Simulation summary

formula; space group; system; theory; remark; surface energy γ [J/m^2]
TiW2Sn (001); P4/nmm; -; r²SCAN; -; 0.30
Hf3NiPt2; Pnma; (103) surface, no spin; r²SCAN; -; 1.94
InAl2Sb3; Cc; (101) surface; r²SCAN+rVV10; -; 0.69
K2PtTe2 (130); Immm; -; r²SCAN+rVV10; -; 0.43
Cs2BaCaH6 (210); Fm-3m; -; r²SCAN; -; 0.40
Ru2Pt (0001); R-3m; -; r²SCAN; -; 1.29
Ti3NiSi3 (001); C2/m; NM calculation; r²SCAN; -; 1.86
MgCd2Se3 (100); Cmc21; -; r²SCAN+rVV10; -; 0.45
Zn5O2(PO4)2 (001); I-42d; -; r²SCAN+rVV10; -; 0.93
Ta5WCrC5 (10-1); Cm; -; r²SCAN; -; 2.22
GaN (10-10); P6cc; -; r²SCAN; -; 0.94
As15Te2S16Br15 (101); P1; -; r²SCAN+rVV10; -; 0.16
SrLa5W2O12Cl5; P-1; (010) surface; r²SCAN+rVV10; -; 0.61
La7BiTi8Sb8O48; P312; (11-20) surface; r²SCAN; -; 1.93
Hf2V3N5 (100); C2/m; -; r²SCAN; -; 2.03
Fe2VAl; Fm-3m; (100) surface, no spin; r²SCAN; may be polar; 3.85
BaSrAg4Si2S8 (100); P222; -; r²SCAN+rVV10; -; 0.50
Zn2Sn2AsP3 (30-1); C2; -; r²SCAN; -; 0.82
MgMo5Zn4Al10; I4/m; (211) surface; r²SCAN; -; 2.07
ZrIrAs (10-10); P63mc; -; r²SCAN; -; 1.80
Cr3Nb5Se20 (10-2); Pm; -; r²SCAN+rVV10; -; 0.29
Cs2NaYBr6 (10-14); R-3m; -; r²SCAN; -; 0.17
Ca9Sc2O12 (001); Cmcm; -; r²SCAN; -; 0.94
Pa2AlC (0001); P63/mmc; -; r²SCAN; -; 1.05
Pd8BrF15 (01-12); R3; -; r²SCAN; may be polar; 0.62
Cs4In3AlTe8 (001); Cc; -; r²SCAN+rVV10; -; 0.21
YGa8Al7As16 (211); I-42m; -; r²SCAN; may be polar; 0.98
Al2CO; Pna21; (100) surface; r²SCAN; -; 1.89
Ni2Zn3Si; Fd-3m; (331) surface, no spin; r²SCAN; -; 1.64
ZrFeSb (111); F-43m; -; r²SCAN; -; 1.47
HfSe (107); I41md; -; r²SCAN+rVV10; -; 1.83
Sc3TaFe8 (210); P-4m2; -; r²SCAN; -; 2.38